Computed values

orthorhombic CaCuRhO$_{4}$(1 1 0) slab (space group Imma), top layer Ca, then 2 O
functional: DFT (r2SCAN)
work function: 2.44 eV

Ta8CN7 (space group Fm-3m), (111) surface, ending in N (out of 4 N) over 4 Ta
functional: DFT (r2SCAN)
work function: 4.95 eV

hexagonal Zr$_{5}$Sb$_{3}$P(0001) slab (space group P6$_{3}$/mcm), top layer ZrP (out of Zr$_{2}$P), then Zr$_{3}$Sb$_{3}$
functional: DFT (r2SCAN)
work function: 3.64 eV

BaSi2 (space group P6/mmm), (10-11) surface, ending in Si over Ba
functional: DFT (r2SCAN)
work function: 3.12 eV

tetragonal Ti$_{2}$Co$_{2}$Ir$_{2}$GaAl(0 0 1) slab (space group P$\bar{4}$m2), top layer CoIr, then TiAl
functional: DFT (r2SCAN)
work function: 4.43 eV

hexagonal Hf$_{3}$Zr$_{3}$GaSb$_{2}$(10$\bar{1}$0) slab (space group P$\bar{6}$2m), top layer Zr, then Sb
functional: DFT (r2SCAN)
work function: 3.71 eV

monoclinic CuGeSiP$_{3}$(1 0 0) slab (space group Cm), top layer GeP, then CuP
functional: DFT (r2SCAN)
work function: 4.95 eV

tetragonal FeNi$_{2}$Rh(1 0 0) slab (space group P4/mmm), top layer FeNi, then NiRh
functional: DFT (r2SCAN)
work function: 4.59 eV

gamma-Ti$_{3}$O$_{5}$(1 3 2) slab, top layer Ti$_{3}$O$_{5}$, then Ti$_{3}$O$_{5}$
functional: DFT (r2SCAN)
work function: 3.67 eV

tetragonal MgCuAs(1 0 1) slab (space group P4/nmm), top layer Mg, then Cu
functional: DFT (r2SCAN)
work function: 2.72 eV

orthorhombic Ag$_{3}$Zn$_{5}$(0 1 0) slab (space group Cmmm), top layer AgZn$_{3}$, then Ag
functional: DFT (r2SCAN)
work function: 4.54 eV

tetragonal Ba$_{5}$Sn$_{3}$(1 1 2) slab (space group I4/mcm), top layer 2 Ba, then Ba
functional: DFT (r2SCAN)
work function: 2.01 eV

monoclinic NiPt$_{3}$Si$_{4}$(1 0 $\bar{1}$) slab (space group P2$_{1}$/m), top layer PtSi, then Pt
functional: DFT (r2SCAN)
work function: 5.07 eV

orthorhombic Cu$_{2}$ZnGeTe$_{2}$S$_{2}$(0 0 1) slab (space group Fmm2), top layer half a plane of Te, then Ge
functional: DFT (r2SCAN)
work function: 4.36 eV

pyrite FeS2 (space group Pa-3), (110) surface, ending in S over Fe2S2
functional: DFT (r2SCAN)
work function: 5.24 eV

cubic Mn$_{3}$InC(1 0 0) slab (space group Pm$\bar{3}$m), top layer MnIn, then Mn$_{2}$C
functional: DFT (r2SCAN)
work function: 4.18 eV

monoclinic Pt$_{3}$Ge(0 0 1) slab (space group C2/m), top layer Ge, then 2 Pt
functional: DFT (r2SCAN)
work function: 4.93 eV

tetragonal MnGaAl(1 0 0) slab (space group P4$_{2}$/mmc), top layer Mn$_{2}$GaAl, then GaAl
functional: DFT (r2SCAN)
work function: 4.46 eV

rhombohedral Nb$_{2}$Ru$_{3}$Ge$_{2}$(01$\bar{1}$5) slab (space group R3m), top layer Ge, then Ru and Nb
functional: DFT (r2SCAN)
work function: 4.47 eV

rhombohedral Ca$_{2}$RhZn$_{3}$(10$\bar{1}$1) slab (space group R$\bar{3}$m), top layer half a plane of Zn, then Ca
functional: DFT (r2SCAN)
work function: 2.58 eV

Ti2Pt2GaBi (space group I-42d), (112) surface, ending in Ti over Ti and Pt
functional: DFT (r2SCAN)
work function: 3.67 eV

monoclinic CoNi$_{3}$Si$_{4}$(0 0 1) slab (space group Pm), top layer Si, then Ni
functional: DFT (r2SCAN)
work function: 4.59 eV

monoclinic Co$_{5}$Ir(0 0 1) slab (space group C2/m), top layer Co, then Co and Co
functional: DFT (r2SCAN)
work function: 4.26 eV

cubic Zr$_{4}$Ir$_{2}$N(1 1 1) slab (space group Fd$\bar{3}$m), top layer Ir, then 3 Zr
functional: DFT (r2SCAN)
work function: 3.72 eV